Calculated properties

B at the (221)[1-10] Σ9 STGB of bcc Mo, interstitial solute, 3.36×10¹⁴ atoms/cm² by r2SCAN + Landauer transport (remark: this method missed its lab check on pure metals' clean boundaries; the solute changed the boundary's structure; may not be converged) → solute-induced increase in specific grain boundary resistance 0.201 fΩ m², RA product 1.09 fΩ m², mean electron reflectance 56.7 %, Landauer conductance per unit area 0.5183 ×10¹⁵ S/m²